PBEsol run on amorphous SiO2 surface model (OH coverage = 4.1 nm⁻²), band of the C-C stretch of CH3 bonded to C (the lower in wavenumber of 2 such; 2 modes per cell) at the reacting site after the step O-H* + SiMe3(NEt2) → O-SiMe2(NEt2)* + CH4, 1.5 nm² cell (remark: not checked against measurements; one small patch, and a learned potential made the glass; the product may have lower forms; rough, from few k-points) finished: IIR per cell (in-plane, x + y) = 98 km/mol